Task: estimate the r²SCAN+rVV10 result for Mo(CO)6 adsorbed on bare Ti(0001) (coverage 0.84 per nm², intact) (remark: may include a change of the slab's magnetic state; the slab's magnetism is unchecked; the slab's magnetism is probably much exaggerated; at best metastable, as a reacted form is lower in r2SCAN+rVV10).
Answer: Φ(with adsorbate) − Φ(without adsorbate) 0.79 eV and absolute Hirshfeld spin moment of the adsorbate 0.03 Bohr magnetons

Q: What does rev-vdW-DF2 give for CHC adsorbed on (110)-oriented, Al/Rh-terminated RhAl after predeposition of 15.8 Al atoms per nm² (surface cell area 1.01 nm²) (remark: the surface itself rearranges; an adsorbed state may be short-lived)?
A: The change in surface work function after adsorption is -0.03 eV and the highest-frequency harmonic mode of the adsorbate is 2940 cm^-1.

Q: What does rev-vdW-DF2 give for Al(CH3)2 adsorbed on Al-terminated Al3Ta(110) precovered with 8.6 C per nm² (1.4 nm² cell) (remark: the surface itself rearranges; the layer rearranges into a higher form than its reference, and a lower one may exist; the layer has a lower arrangement that the search missed; may include a further rebuilding of the surface)?
A: The change in surface work function after adsorption is -0.02 eV and the highest-frequency harmonic mode of the adsorbate is 3010 cm^-1.